Calculated properties

Co<sub>3</sub>Ga<sub>2</sub>Mn<sub>3</sub> in R-3m, No. 166
functional: DFT (PBE)
remark: doubtful
lattice constant a: 4.080 Å
lattice parameter c: 20.34 Å
crystallographic density D<sub>x</sub>: 8.173 g/cm3
average nearest-neighbour interatomic distance: 2.484 Å
shortest bond length from Co to its first coordination sphere: 2.467 Å
maximum distance from Co to its first-shell neighbors: 2.523 Å

AlGaSe<sub>3</sub> in Cm, No. 8
functional: DFT (PBEsol)
mean distance between the Se site and its first-shell neighbors: 2.520 Å

fluorite-type PtSn<sub>2</sub>
functional: PET-OMat-S (machine-learned potential)
lowest ω<sub>opt</sub>(Γ) (< 0 if imaginary): 113.9 cm^-1

ScGa2AlO6 in R3, -1.5% biaxial strain in the (0001) plane
functional: DFT (PBEsol)
out-of-plane strain normal to (0001): 1.196 %

Ge<sub>6</sub>Ti<sub>9</sub>Zr in Amm2, No. 38, pressure: 6 GPa
functional: r2SCAN meta-GGA
mean density of states in a window of roughly ±0.4 eV centred on E<sub>F</sub>: 0.628 states/eV per atom

S<sub>2</sub>Zr in Pca2<sub>1</sub>, No. 29
functional: DFT (PBEsol)
atomic volume: 19.4 Å3/atom

BP<sub>2</sub>Sc in Amm2, No. 38, pressure: 8 GPa
functional: DFT (PBEsol)
mean density of states in a window of roughly ±0.4 eV centred on E<sub>F</sub>: 0.226 states/eV per atom

MgNa<sub>2</sub>Se<sub>2</sub> in Ibam, No. 72, uniaxial strain ∥ [001]: +2.4%
functional: DFT-LDA
CBM effective mass: 0.20 m_0

CGeSiSn in P3m1, No. 156, pressure: 3 GPa
functional: rev-vdW-DF2
(V − V<sub>0</sub>)/V<sub>0</sub>: -3.992 %

CoFe<sub>2</sub>Pt<sub>5</sub> in P4/mmm, No. 123, at the lattice parameters of Fe<sub>2</sub>CoNi<sub>5</sub>
functional: DFT (PBEsol)
remark: doubtful
mean density of states in a window of roughly ±0.2 eV centred on E<sub>F</sub>: 0.995 states/eV per atom

Ni2GeSi in Cm
functional: PET-OMat-S (machine-learned potential)
K<sub>0</sub>: 147 GPa

Hg<sub>3</sub>MgS<sub>2</sub>Se<sub>2</sub> in P3m1, No. 156
functional: PET-OMAD-S (machine-learned potential)
Hill shear modulus: 11.99 GPa
VRH-averaged elastic modulus E: 33.41 GPa
second-order elastic constant C<sub>11</sub>: 70.15 GPa
second-order elastic constant C<sub>12</sub>: 47.48 GPa
second-order elastic constant C<sub>13</sub>: 37.98 GPa
second-order elastic constant C<sub>33</sub>: 79.22 GPa

SrCdHf2O6 in Fm-3m
functional: SCAN
atomic volume: 13.5 Å3/atom

Ga3AlN4 in P-43m, -1% biaxial strain in the (001) plane
functional: PET-OMat-S (machine-learned potential)
atomic volume: 11.3 Å3/atom

Hg3Zn3SeTe5 in P3m1, +1.5% biaxial strain in the (0001) plane
functional: DFT (PBEsol)
atomic volume: 30.7 Å3/atom

O<sub>4</sub>SiSn in F-43m, No. 216
functional: SevenNet-l3i5 (machine-learned potential)
Hill shear modulus: 21.03 GPa
VRH-averaged elastic modulus E: 58.89 GPa
second-order elastic constant C<sub>11</sub>: 112.9 GPa
second-order elastic constant C<sub>12</sub>: 91.05 GPa
second-order elastic constant C<sub>44</sub>: 32.55 GPa
ν<sub>H</sub>: 0.400

Cs2RbGe3I9 in P-3m1
functional: DFT-LDA
calculated minimum vertical band gap: 0.161 eV

Hf<sub>2</sub>S<sub>6</sub>Ti, sheet
functional: TPSS
calculated band gap: 0.64 eV

Zr6CN3 in R3, +2.25% uniaxial strain along [0001]
functional: DFT (PBE)
mean density of states in a window of roughly ±0.2 eV centred on E<sub>F</sub>: 0.633 states/eV per atom
energy relative to the unstrained structure: 6.496 meV per atom
uniaxial normal stress (compression negative): 6.384 GPa

hcp Y in P63/mmc, +1.5% uniaxial strain along [11-20]
functional: DFT-LDA
mean density of states in a window of roughly ±0.2 eV centred on E<sub>F</sub>: 1.887 states/eV per atom
mean carrier speed at the Fermi energy: 2.653 10⁵ m/s
energy relative to the unstrained structure: 1.329 meV per atom
uniaxial normal stress (compression negative): 0.958 GPa

MgLi3 in P63/mmc
functional: DFT (PBEsol)
remark: doubtful
electronic density of states at the Fermi level N(E<sub>F</sub>): 0.395 states/eV per atom

Mg6ZnO7 in R-3m
functional: PW91
atomic volume: 9.8 Å3/atom

FeSe in R-3m, No. 166, at the lattice parameters of MnSe
functional: DFT (PBEsol)
mean density of states in a window of roughly ±0.4 eV centred on E<sub>F</sub>: 1.410 states/eV per atom
maximum site-projected spin moment: 3.144 Bohr magnetons

AlGa<sub>3</sub>N<sub>2</sub>P<sub>2</sub> in Cmm2, No. 35, +3.6% biaxial strain parallel to (001), zero out-of-plane strain
functional: MACE-MPA-0 (machine-learned potential)
energy relative to the unstrained structure: 23.45 meV per atom
mean in-plane stress (negative in compression): 6.332 GPa